First-principles data

r2SCAN run on ScGa (space group Pm-3m) finished: reflectance (λ = 450 nm) = 57 %, reflectance (λ = 550 nm) = 58 %, reflectance (λ = 633 nm) = 59 %, reflectance (λ = 650 nm) = 59 %